First-principles data

## SSe2Zr [P2_1/m, #11]
r²SCAN+rVV10 results
Pugh's ratio B/G: 1.94
speed of longitudinal sound waves: 3.54 km/s
transverse sound velocity: 1.95 km/s
Debye sound velocity vD: 2.18 km/s
TD: 226 K
minimum lattice contribution to the thermal conductivity: 0.51 W m-1 K-1

## CuSrZn2 [R3m, #160]
DFT (r2SCAN) results
light transmittance τv of a 10 nm layer: 48 %
width of the energy range where the principal components of Re ε differ in sign: 0.00 eV
mean interband ε″ (800–2500 nm): 21